DFT results

Crystal & Space group & Case & Functional & Remark & Result \\
\hline
intermetallic PrSn$_{3}$ & Pm$\bar{3}$m, No. 221 & - & r²SCAN & - & intrinsic resistivity at 300 K 30 μΩ cm \\
indium aluminum oxide (InAlO$_{3}$) & Pnma, No. 62 & T/K = 600 & r²SCAN & - & 100 × F$_{cubic}$/F$_{harmonic}$ at classical thermal displacements 17; four-phonon scattering as a percentage of all scattering of heat-carrying phonons 13; percentage of lattice thermal conductivity from wave-like tunnelling 23 \\
Na$_{2}$Cd(SO$_{4}$)$_{2}$·4H$_{2}$O & P2$_{1}$/c, No. 14 & - & r²SCAN & - & u$_{rms}$(Na) along a at 298 K 0.143 Å; rms displacement of Na along the b axis at 298 K 0.138 Å; root-mean-square displacement of sodium along the c axis at 298 K 0.128 Å; u$_{rms}$(Cd) along a at 298 K 0.122 Å; rms displacement of Cd along the b axis at 298 K 0.114 Å; root-mean-square displacement of cadmium along the c axis at 298 K 0.111 Å \\
barium hafnium fluoride (Ba$_{3}$HfF$_{10}$) & Cmcm, No. 63 & n-type conduction & r²SCAN + SOC & The electrons are so heavy that they may hop rather than move in bands, which the calculation assumes & Seebeck coefficient (1e+18 cm⁻³ doping, 900 K) -755 uV/K; Seebeck coefficient (1e+19 cm⁻³ doping, 900 K) -556 uV/K; Seebeck coefficient (1e+20 cm⁻³ doping, 900 K) -357 uV/K; Seebeck coefficient (1e+21 cm⁻³ doping, 900 K) -152 uV/K \\
lanthanum orthotellurate & P2$_{1}$2$_{1}$2$_{1}$, No. 19 & - & r²SCAN & - & max. EO coefficient r$_{ij}$ 0.94 pm/V; maximum electro-optic figure of merit n³r 7.06 pm/V; maximum n³r/ε with ε along the applied field 0.51 pm/V \\
Hg$_{3}$ZrS$_{2}$Cl$_{6}$ & P2$_{1}$/c, No. 14 & - & r²SCAN and r²SCAN+rVV10 & - & optical permittivity ε$_{opt}$ 4.50; ionic part of the relative permittivity 8.03; RI 2.12; birefringence magnitude 0.189; reflectance in the transparent region below the gap 0.129; electronic part of the polarisability (α$_{el}$) 40.0 Å³ per formula unit \\
La$_{3}$AgSiS$_{7}$ & P6$_{3}$, No. 173 & T/K = 300 & r²SCAN & - & median free path ℓ of the phonons that carry heat 34 nm; median v$_{g}$ of heat-carrying phonons 2.3 km s⁻¹; median lifetime of the phonons responsible for heat conduction 16 ps \\
barium manganese tantalate & P$\bar{3}$m1, No. 164 & T/K = 300 & r²SCAN+U & - & ω at 50% κ$_{ph}$ accumulation 70 cm⁻¹; ω at 90% κ$_{ph}$ accumulation 306 cm⁻¹ \\
PrBi$_{2}$O$_{4}$I & P4/mmm, No. 123 & - & r²SCAN & - & ΔH$_{f}$ -2.0 eV per atom \\
intermetallic Ca$_{2}$Cu & Pnma, No. 62 & - & r²SCAN & - & intrinsic resistivity at 300 K 17 μΩ cm \\
rhombohedral LaNiO$_{3}$ & - & - & r²SCAN+U & - & vibrational free energy at 50 K 55 meV/atom; vibrational free energy at 100 K 53 meV/atom; vibrational free energy at 200 K 43 meV/atom; vibrational free energy at 298 K 24 meV/atom; vibrational free energy at 600 K -72 meV/atom; vibrational free energy at 1000 K -256 meV/atom \\
calcium platinum gallium oxide (Ca$_{2}$PtGaO$_{6}$) & P2$_{1}$/c, No. 14 & T/K = 300 & r²SCAN & metallic, and in good metals electrons carry most of the heat; the lattice part leaves out scattering by electrons, so may be too high & intragrain lattice thermal conductivity along a for a grain size of 100 nm 4.2 W/m-K; phonon thermal conductivity in the b direction inside one 100 nm grain 4.3 W/m-K; lattice thermal conductivity along the c axis within a single 100 nm grain 4.5 W/m-K \\
D022 niobium trialuminide & - & n-type conduction & r²SCAN + SOC & The undoped crystal's own electrons and holes change the coefficient by 10 μV/K or more up to 10²⁰ per cm³ at 300 K, up to 10²⁰ at 600 K and up to 10²¹ at 900 K, and the second set's often at heavier doping and lower temperature too. Those values, of which some even have their sign reversed, hang on the overlap, and on giving electrons and holes the same relaxation time. HSE06 gives these bands no gap & Seebeck coefficient (1e+18 cm⁻³ doping, 600 K) 14 uV/K; Seebeck coefficient (1e+19 cm⁻³ doping, 600 K) 13 uV/K; Seebeck coefficient (1e+20 cm⁻³ doping, 600 K) 10 uV/K; Seebeck coefficient (1e+21 cm⁻³ doping, 600 K) -24 uV/K \\
Cs2GeS4 & C2/m & - & r²SCAN+rVV10 and r²SCAN & - & wavenumber ν̃ of the most intense IR line 455 cm⁻¹; absolute infrared intensity of the most intense band 316 km/mol; total intensity of the IR-active modes 1006 km/mol; ω$_{LO}$,max 476 cm⁻¹ \\
AgBi(SeO$_{4}$)$_{2}$ & I$\bar{4}$, No. 82 & - & r²SCAN & without LO-TO splitting & highest phonon wavenumber at q = 0 (without LO–TO splitting) 804 cm⁻¹ \\
Zn2SiO4-V & Imma & - & r²SCAN & - & square root of the per-axis mean-square displacement (MSD) of Zn at 298 K 0.077 Å; square root of the per-axis mean-square displacement (MSD) of Si at 298 K 0.059 Å; square root of the per-axis mean-square displacement (MSD) of O at 298 K 0.073 Å \\
Y5ScN6 & C2/m & - & r²SCAN & - & mean onsite force constant of the yttrium atoms 218 N/m; mean onsite force constant of the scandium atoms 159 N/m; mean onsite force constant of the nitrogen atoms 148 N/m \\
SrHfTeO$_{6}$ & P$\bar{3}$1c, No. 163 & - & r²SCAN & - & square root of the per-axis mean-square displacement (MSD) of Sr at 298 K 0.091 Å; square root of the per-axis mean-square displacement (MSD) of Hf at 298 K 0.079 Å; square root of the per-axis mean-square displacement (MSD) of Te at 298 K 0.068 Å; square root of the per-axis mean-square displacement (MSD) of O at 298 K 0.092 Å \\
copper chromium zirconium sulfide (CuCrZrS$_{4}$) & Cm, No. 8 & - & r²SCAN & - & vibrational free energy at 50 K 40 meV/atom; vibrational free energy at 100 K 37 meV/atom; vibrational free energy at 200 K 22 meV/atom; vibrational free energy at 298 K -3 meV/atom; vibrational free energy at 600 K -121 meV/atom; vibrational free energy at 1000 K -336 meV/atom \\
ZnInGaSe$_{3}$S & P1, No. 1 & - & r²SCAN+rVV10 and r²SCAN & - & square of the largest thickness-shear coupling factor k 1.7 %; highest transverse thin-film piezoelectric coefficient e$_{31}$,f 0.24 C/m2; maximum energy harvesting figure of merit 0.66 GPa \\
bismuth octaborate & P2$_{1}$, No. 4 & - & r²SCAN & - & vibrational free energy at 50 K 117 meV/atom; vibrational free energy at 100 K 115 meV/atom; vibrational free energy at 200 K 107 meV/atom; vibrational free energy at 298 K 94 meV/atom; vibrational free energy at 600 K 29 meV/atom; vibrational free energy at 1000 K -106 meV/atom \\
magnesium mercury cadmium selenide (MgHg$_{2}$CdSe$_{4}$) & I$\bar{4}$2m, No. 121 & - & HSE06 + SOC & - & 600 K conductivity-to-relaxation-time ratio (undoped) 0.00017 ×10¹⁸ per Ω m s; 900 K conductivity-to-relaxation-time ratio (undoped) 0.0090 ×10¹⁸ per Ω m s \\
Sn$_{5}$TeSe$_{4}$ & C2/m, No. 12 & - & r²SCAN + SOC & The undoped crystal's own electrons and holes change the coefficient by 10 μV/K or more up to 10¹⁸ per cm³ at 300 K, up to 10¹⁹ at 600 K and up to 10²⁰ at 900 K, and the second set's often at heavier doping and lower temperature too. Those values, of which some even have their sign reversed, hang on the gap, and on giving electrons and holes the same relaxation time. r2SCAN usually makes a gap too narrow. HSE06 gives these bands a gap of 0.14 eV & undoped electrical conductivity over relaxation time along the best-conducting direction at 300 K 0.37 ×10¹⁸ per Ω m s; undoped electrical conductivity over relaxation time along the best-conducting direction at 600 K 3.8 ×10¹⁸ per Ω m s; undoped electrical conductivity over relaxation time along the best-conducting direction at 900 K 10 ×10¹⁸ per Ω m s; σ/τ (no doping, second principal direction, T = 300 K) 0.34 ×10¹⁸ per Ω m s; σ/τ (no doping, second principal direction, T = 600 K) 3.6 ×10¹⁸ per Ω m s; σ/τ (no doping, second principal direction, T = 900 K) 10 ×10¹⁸ per Ω m s \\
GaRuSbO$_{6}$ & P4$_{2}$nm, No. 102 & T/K = 300 & r²SCAN & - & ω at 50% κ$_{ph}$ accumulation 96 cm⁻¹; ω at 90% κ$_{ph}$ accumulation 221 cm⁻¹ \\
DyAl3(BO3)4 & R32 & - & r²SCAN & - & square root of the per-axis mean-square displacement (MSD) of Dy at 298 K 0.071 Å; square root of the per-axis mean-square displacement (MSD) of Al at 298 K 0.059 Å; square root of the per-axis mean-square displacement (MSD) of B at 298 K 0.063 Å; square root of the per-axis mean-square displacement (MSD) of O at 298 K 0.072 Å \\
WMoSe4 & P-6m2 & - & HSE06 + SOC & - & intrinsic thermopower at 600 K with a scattering rate proportional to the density of states 261 uV/K; intrinsic thermopower at 900 K with a scattering rate proportional to the density of states 303 uV/K \\
calcium magnesium silicide & Pnma, No. 62 & T/K = 300 & r²SCAN & - & κ$_{lat}$ (a axis) 5.8 W/m-K; κ$_{lat}$ (b axis) 5.9 W/m-K; c-axis lattice thermal conductivity 5.3 W/m-K \\
BaGeSe$_{2}$ & Pmc2$_{1}$, No. 26 & T/K = 600 & r²SCAN+rVV10 & - & median free path ℓ of the phonons that carry heat 8.9 nm; median v$_{g}$ of heat-carrying phonons 1.8 km s⁻¹; median lifetime of the phonons responsible for heat conduction 4.6 ps \\
half-Heusler NbRuSb & - & XPS Nb 3d signal, reference: niobium, in space group 229 & r²SCAN & - & E$_{B}$ measured from E$_{VBM}$ 203.51 eV; core-level binding energy shift 1.21 eV; initial-state contribution to the binding energy shift 0.99 eV; relaxation contribution to the binding energy shift 0.22 eV \\
WMo2Te2Se4 & P3m1 & - & r²SCAN + SOC & The undoped crystal's own electrons and holes change the coefficient by 10 μV/K or more up to 10¹⁹ per cm³ at 600 K and up to 10²⁰ at 900 K, and the second set's often at heavier doping and lower temperature too. Those values, of which some even have their sign reversed, hang on the gap, and on giving electrons and holes the same relaxation time. r2SCAN usually makes a gap too narrow. HSE06 gives these bands a gap of 0.69 eV & intrinsic thermopower at 300 K with a scattering rate proportional to the density of states -670 uV/K; intrinsic thermopower at 600 K with a scattering rate proportional to the density of states -409 uV/K; intrinsic thermopower at 900 K with a scattering rate proportional to the density of states -289 uV/K \\
cubic potassium calcium trichloride & - & n-type conduction & HSE06 + SOC & - & Seebeck coefficient (1e+18 cm⁻³ doping, 300 K) -393 uV/K; Seebeck coefficient (1e+19 cm⁻³ doping, 300 K) -203 uV/K; Seebeck coefficient (1e+20 cm⁻³ doping, 300 K) -63 uV/K \\
hafnium zirconium nickel antimonide (HfZr$_{2}$Ni$_{4}$Sb$_{4}$) & I$\bar{4}$2m, No. 121 & n-type conduction & HSE06 + SOC & - & Seebeck coefficient (1e+18 cm⁻³ doping, 600 K) -628 uV/K; Seebeck coefficient (1e+19 cm⁻³ doping, 600 K) -435 uV/K; Seebeck coefficient (1e+20 cm⁻³ doping, 600 K) -244 uV/K; Seebeck coefficient (1e+21 cm⁻³ doping, 600 K) -88 uV/K \\